We ran optB88-vdW on a neutral Bi-on-Sb antisite (site 1 of 2) in Sr8BiSb5 (I-4) (28-atom cell) and found that its density of states within about 0.4 eV of the Fermi level is 0.755 states/eV per atom.
When Ni substituting for Pt (next to 12 Pt) in Pt7Cu (Fm-3m) (1 in 28) is calculated with r2SCAN, the density of states within about 0.4 eV of the Fermi level is 1.134 states/eV per atom.